Simulation summary

| crystal | space group | system | functional | remark | result |
|---|---|---|---|---|---|
| diamond-cubic Ge | Fd-3m | Sn on Ge's site next to interstitial Li, at the measured lattice, charge +1, C2v symmetry, local vibrational mode: the 3rd highest of 3 | RPBE | - | harmonic mode frequency ω (64-site supercell, Brillouin zone sampled at one point) 347 cm^-1 |
| Ga dangling bond with three N back-bonds and added SH near the SiO2 interface on the polar faces of Al0.25Ga0.75N | - | site in Al0.25Ga0.75N, distance to interface 1 = 0.6 Å, Al0.25Ga0.75N(0001) metal face next to SiO2 | HISS | one site in one model; the site was built around H, so may be tight; a lower structure may be missing; the passivant also bonds to other atoms; a nearby site is lower; a lower state of another sort isn't counted; its depth differs with its charge; not checked against measurements | SH binding energy (positive = bound) vs. the free radical, charge state 0 before and after 2.76 eV; energy to remove the bound SH as a free radical, with EF at mid-gap of Al0.25Ga0.75N 1.48 eV; binding energy of SH (positive for bound) referenced to the free SH radical, EF at the conduction-band minimum of Al0.25Ga0.75N 2.41 eV |
| H_i in a-In-W-O (In:W = 14:1) | - | H sitting 1.72 Å from the In it is bonded to, first O neighbour of H at 2.53 Å, defect in the -1 charge state | r2SCAN | a learned potential made the glass; this method's wavenumbers just missed their lab check | highest H vibrational frequency in the harmonic approximation 1756 cm^-1; Bader charge of the hydrogen atom -0.31 e |
| In-Ga-O in the amorphous phase (In:Ga at. ratio 1:5) | - | O atom (bonded to 3 In and 1 Ga; 3.07 Å from the defect) at an O vacancy holding two H (charge 0; as two H on metals; the missing O was bonded to 3 Ga; nearest metals Ga at 2.0 Å, Ga at 2.1 Å, Ga at 2.5 Å, Ga at 3.4 Å and In at 3.5 Å) | r2SCAN | such values missed their lab check; a learned potential made the glass | ¹⁷O NMR quadrupolar coupling parameter C_Q -2.70 MHz; asymmetry parameter η of the electric field gradient tensor 0.62 |
| one In atom on free-standing monolayer h-BN with a single B vacancy, at 6% biaxial tension | - | - | RPBE on r2SCAN+rVV10 geometries | not checked against measurements; leaving the opening costs more | energy barrier for passing through the monolayer from the landing site 0.03 eV |
| diamond cubic Si | Fd-3m | N_Si-O_i associate, net magnetization 0 μB (q = +1), 1 μB (q = 0) | HSE06 | other motions may carry the capture; the carrier moves to other atoms on the way, and a lower barrier may exist; one vibration describes it poorly; such barriers missed their lab check, and real ones can be far lower | Marcus-theory energy barrier to electron capture, initial charge +1 0.10 eV |
| Mo2N deposited by thermal ALD (MoCl5 pulse, then (CH3)2NNH2 pulse) on Mo/N-terminated β-Mo2N(001) | - | doses: 10 Pa for 2 s then 100 Pa for 10 s, with 5 s purges | a mean-field microkinetic model on r2SCAN+rVV10//rev-vdW-DF2 (worse than guessing on published processes) | this model missed its lab check; the model lacks some of a nitride's states, so a lack of growth may be false; no growth of Mo2N, with solid MoCl2 favoured; that may be false, as this functional puts deposition too far uphill | net areal density of Mo atoms added per cycle at 400 °C 0.00 atoms/nm²; net areal density of N atoms added per cycle at 400 °C 0.011 atoms/nm² |
| Ni3Si | Pm-3m | S_i defect, P_H2S = P_H2 = 1 bar, solid solution only, compounds not considered | r2SCAN+rVV10 on rescaled r2SCAN geometries | not checked against measurements; the small cell strains the interstitial, raising its energy | log10 of the equilibrium concentration of dissolved S in atoms per host atom at 100 °C -60.6; log10 of the equilibrium concentration of dissolved S in atoms per host atom at 400 °C -34.6; log10 of the equilibrium concentration of dissolved S in atoms per host atom at 800 °C -22.4 |
| a-InGaZnO (In:Ga:Zn = 2:1:1) | - | Ga atom (bonded to 4 O; 3.73 Å from the defect) at an O vacancy holding one H (charge -1; as H on metal; the missing O was bonded to 3 In and 1 Zn; nearest metals Zn at 1.7 Å, In at 1.9 Å, In at 2.0 Å, In at 2.4 Å and Ga at 3.7 Å) | HSE06 on r2SCAN geometries | such values missed their lab check; a learned potential made the glass; it may ionize in a larger cell; metals trap two of the electrons, and in HSE06 such forms are almost never as stable as charge +1 | nuclear quadrupole coupling constant C_Q of ⁷¹Ga -10.6 MHz |
| ZnGaInO4 | P2/m | N_i defect, Ga and Zn ordered in rows, charge 0, spin 1/2, about Cs symmetry, nucleus: O with 1 N at 1.34 Å and 2 In at 2.15 Å, 1.34 Å from the atom with the most spin | HSE06 | - | ¹⁷O principal hyperfine coupling constant (smallest in magnitude) 15.9 MHz; ¹⁷O principal hyperfine coupling constant (middle by magnitude) 18.4 MHz; ¹⁷O HFC principal value Aii (greatest in magnitude) -86.7 MHz; core spin-polarisation contribution to A_iso(¹⁷O) 26.8 MHz |
| H at an interstitial site in amorphous In-Al-Zn oxide (In:Al:Zn = 3:1:2 at. ratio) | - | - | HSE06 (relaxed in HSE06) | a learned potential made the glass; not checked against measurements; in r2SCAN it would probably ionise first at some sites; a larger cell would probably lower r2SCAN's barrier at most sites | standard deviation among sites of the lowest single-hop barrier for hydrogen hopping from a metal to a hydroxyl, charge state -1 0.47 eV |
| hydroxylated α-Al2O3(1-102), with 4.1 terminal OH and 4.1 bridging OH per nm², after adsorbing 6.6 HF per nm² | - | removal of one surface atom as H2O(g), in-plane supercell area: 1.22 nm2 | HSE06//r2SCAN+rVV10 | not checked against measurements; a rebuilt layer, which a real surface needn't reach; an upper bound; the starting surface has a lower form | ΔE_removal at the most favorable site found, with any ligands drawn from the surface 0.56 eV |
| hydroxylated monoclinic ZrO2(-111), with 4.5 bridging OH per nm² | - | surface O atom (bonded to 3 Zr, and to Si of the adsorbate; 0.8 Å below the adsorbate-free surface's top heavy atom) beside intact adsorbed Si(nPr)(OMe)3, coverage 0.75 per nm² | r2SCAN+rVV10 | a bond of the surface opens | minimum O–Zr bond length 2.27 Å; distance from O to its farthest bonded Zr neighbor 2.43 Å; distance from surface O to the bonded Si atom of the adsorbate 1.73 Å |
| C on Si's site near the interface of SiO2 on the polar faces of 4H-SiC (model 3) | - | 3.2 Å into the 4H-SiC from interface 1, the Si face, (0001), of 4H-SiC against SiO2, at a site bonded to 4 C, Fermi level at the VBM of 4H-SiC, against graphite and Si | HSE06 | one site in one model; not checked against measurements | formation energy (q = +1) 4.16 eV; formation energy (q = 0) 4.16 eV; formation energy (q = -1) 7.11 eV |
| a shorted capacitor of tetragonal (P4mm) BaTiO3 (001) between Cr(001) electrodes | - | 17 cation planes thick, ending in BaO, bcc Cr strained to fit the film, started as one domain, polarity named as it started, planes counted from the interface that the polarization points away from | r2SCAN+rVV10 | not checked against measurements; the film split into two opposed domains, so its polarization and field are only means | DOS(EF) of cation plane 7 0.010 per eV per cation; DOS(EF) of cation plane 8 0.94 per eV per cation; DOS(EF) of cation plane 9 0.014 per eV per cation; DOS(EF) of cation plane 10 1.2 per eV per cation; DOS(EF) of cation plane 11 0.015 per eV per cation; DOS(EF) of cation plane 12 1.0 per eV per cation |
| monoclinic HfO2 | P21/c | Ca on Hf's site next to N on O's site, charge +2, spin 1/2, on the O site with 3 Hf at a mean 2.08 Å, about C1 symmetry, nucleus: Hf with 7 O at 2.05 to 2.22 Å and 1 N at 2.60 Å, 2.6 Å from the atom with the most spin | DD-PBE0 on HSE06 geometries | the isotropic part lacks core polarization | isotropic hyperfine coupling constant of ¹⁷⁷Hf -2.60 MHz; axial part (A∥ − A_iso)/2 of the ¹⁷⁷Hf hyperfine tensor 1.98 MHz |